First-principles data

Q: What does r2SCAN+rVV10 give for WSeTe on Mo0.5W0.5Se2?
A: The binding energy between the layers is 17.7 meV/Å², the vertical distance between the layers is 3.75 Å and the potential step due to the interface dipole is -0.0938 eV.

Task: estimate the r2SCAN+rVV10 result for orthorhombic ScAlN2(010) [wurtzite (10-10)]/trigonal SiO2(01-11), lattice match 3.
Answer: shortest film–substrate distance 1.72 Å

Task: estimate the r2SCAN+rVV10 with HSE06 band edges result for a delafossite PtCoO2(0001)/rhombohedral MnTiO3(0001) Schottky contact (remark: this method failed a lab check: a barrier's change between two metals on one substrate).
Answer: Φ_Bn 0.558 eV and Φ_Bp 2.80 eV

Task: estimate the r2SCAN meta-GGA result for Cs2MgSn (space group Cmcm).
Answer: bulk modulus K 11 GPa

Q: What does r2SCAN+rVV10 give for MoS2 monolayer on an Y(0001) electrode?
A: The unrelaxed W_sep is 1.95 J/m^2, the vertical distance between the monolayer and the surface is 2.30 Å, the work function Φ of the contact is 3.35 eV and the vacuum level with the sheet relative to that without it is 1.38 eV.

Task: estimate the r2SCAN+rVV10 result for tetragonal Mo2N(100)/face-centered cubic Au(100), lattice match 4.
Answer: interfacial work of separation 3.11 J/m^2, shortest film–substrate distance 2.51 Å and work function difference (Mo2N minus Au) -1.21 eV

Task: estimate the r2SCAN+rVV10 with HSE06 band edges result for a hexagonal Ti(10-11)/NaCl-type KH(100) Schottky contact (remark: this method failed a lab check: a barrier's change between two metals on one substrate).
Answer: Φ_Bn 0.764 eV and Φ_Bp 3.74 eV

Q: What does r2SCAN+rVV10 give for B2 NdHg(100)/tetragonal Cu2CdSiTe4(001)?
A: The shortest film–substrate distance is 2.85 Å and the interface dipole potential step ΔV is -1.28 eV.

Task: estimate the r2SCAN+rVV10 result for B2 NdZn(100)/tetragonal BaTiO3(100).
Answer: shortest film–substrate distance 2.47 Å and interface dipole potential step ΔV -1.09 eV

Task: estimate the r2SCAN+rVV10 with HSE06 band edges result for Pm-3m RbGeI3(110) on P-4m2 HgCdTe2(100) [zincblende (110)].
Answer: valence-band edge of RbGeI3 above that of HgCdTe2 0.728 eV and conduction-band edge of RbGeI3 above that of HgCdTe2 0.653 eV

Q: What does r2SCAN+rVV10 with HSE06 band edges give for chalcopyrite CuAlTe2(110) on top of tetragonal CuInSe2(110)?
A: The valence-band edge of CuAlTe2 above that of CuInSe2 is 0.255 eV and the conduction-band edge of CuAlTe2 above that of CuInSe2 is 1.62 eV.

Q: What does HSE06 with r2SCAN's spin-orbit shift give for InSe on In2Se3-oct?
A: The theoretical band gap E_g of In2Se3-oct is 1.50 eV and the theoretical band gap E_g of InSe is 2.39 eV.

Task: estimate the r2SCAN+rVV10 result for trigonal BaMg2Bi2(10-11)/hexagonal MoTe2(0001), lattice match 2.
Answer: interfacial work of separation 0.390 J/m^2, shortest film–substrate distance 2.98 Å and interface dipole potential step ΔV -0.396 eV

Task: estimate the r2SCAN+rVV10 result for I4/mmm OsAl2(101) on P63/mmc MoSe2(0001).
Answer: interfacial work of separation 0.670 J/m^2, shortest film–substrate distance 2.53 Å and interface dipole potential step ΔV -0.101 eV

Task: estimate the r2SCAN+rVV10 with HSE06 band edges result for SnS monolayer on an IrO2(110) electrode (remark: the sheet didn't stay whole; this method failed a lab check: a barrier's change between two contacts, against spectra).
Answer: Φ_Bn 1.10 eV and Φ_Bp 1.04 eV

Q: What does r2SCAN+rVV10 with HSE06 band edges give for α-In2Se3 monolayer (octahedral In down) on an AuAl2(111) electrode (remark: the sheet didn't stay whole; this method failed a lab check: a barrier's change between two contacts, against spectra)?
A: The Φ_Bn is -0.478 eV and the Φ_Bp is 2.02 eV.

Task: estimate the r2SCAN+rVV10 result for tetragonal Y2BiO2(001)/cubic BaO(100).
Answer: shortest film–substrate distance 2.25 Å and interface dipole potential step ΔV 3.23 eV

Task: estimate the r2SCAN+rVV10 result for cubic CoSi2(110)/orthorhombic perovskite GdGaO3(100).
Answer: shortest film–substrate distance 1.74 Å and interface dipole potential step ΔV 1.58 eV

Task: estimate the r2SCAN+rVV10 result for face-centered cubic Au(111)/monoclinic ScTaO4(010) (remark: this method failed a lab check: work of separation).
Answer: interfacial work of separation 0.661 J/m^2

Task: estimate the r2SCAN+rVV10 with HSE06 band edges result for cubic Ar(110) on top of cubic RuSi(110).
Answer: valence-band edge of Ar above that of RuSi -5.63 eV and conduction-band edge of Ar above that of RuSi 4.09 eV

Task: estimate the r2SCAN+rVV10 with HSE06 band edges result for Fm-3m TiN(100) on P42/mnm SnO2(110) (remark: this method failed a lab check: a barrier's change between two metals on one substrate).
Answer: Φ_Bn -0.658 eV and Φ_Bp 3.51 eV

Q: What does r2SCAN+rVV10 give for P21/c TaON(100) on Pbca HfO2(001), fit 3?
A: The interfacial work of separation is 3.19 J/m^2, the shortest film–substrate distance is 1.96 Å and the interface dipole potential step ΔV is -0.0670 eV.

Task: estimate the r2SCAN+rVV10 with HSE06 band edges result for hexagonal MoSe2(0001) on top of cubic K2SiF6(111).
Answer: valence-band edge of MoSe2 above that of K2SiF6 4.50 eV and conduction-band edge of MoSe2 above that of K2SiF6 -4.31 eV

Task: estimate the r2SCAN+rVV10 result for P63/mmc PtSb(10-10) on P42/mnm SnO2(100).
Answer: shortest film–substrate distance 2.09 Å and interface dipole potential step ΔV -1.43 eV